Computed values

Task: estimate the DFT-PBE result for CaRhBeSi2 (P4/nmm, No. 129).
Answer: V/N 15.9 Å³ per atom

Q: What does DFT-r2SCAN give for LiCuBeSi (F-43m)?
A: The V/N is 11.1 Å³ per atom.